Calculated properties

| Formula | Space group | System | Functional | Remark | Result |
|---|---|---|---|---|---|
| Li4Sr3Ge2N6 | C2/m, #12 | neutral missing germanium atom (v_{Ge}), 45-atom supercell | DSH | doubtful: the run may have ended in a false, metastable or unconverged electronic or spin state | calculated widest DOS gap near the Fermi level E_F 0.904 eV; calculated E_gap (HOMO-LUMO) 0.000 eV; highest spin moment of any atom 1.035 μ_B |
| LuPtSn | P-62m, #189 | - | HSE06 | doubtful: it includes the strain energy of another functional's geometry | formation enthalpy -1.2 eV atom⁻¹ |
| ordered K2.5Li0.5Sb | R-3m, #166 | (11-20) surface plane, film 11.9 angstroms in thickness | PBEsol | - | electron affinity (EA) 2.4 eV |
| ordered ZnS0.25Te0.75 | R3m, #160 | - | r²SCAN | - | unit-cell edge length a 4.208 angstrom; unit cell dimension c 41.10 angstrom |
| PuRh3 | Pm-3m, #221 | (111) surface plane, film 9.1 angstroms in thickness | PBEsol | - | specific surface energy 2.1 J/m² |
| ordered W0.75Mo0.25C | P-6m2, #187 | (11-20) surface plane, film 7.2 angstroms in thickness | r²SCAN | - | work function φ 4.6 eV |
| Sc3AuO6 | P-1, #2 | - | PBEsol | - | average electron effective mass 1.71 mₑ |
| GeC | P-6m2 | (11-20) surface, 6.4 Å film | PET-MAD-S 1.6 (machine-learned potential) | - | specific surface energy 1.9 J/m² |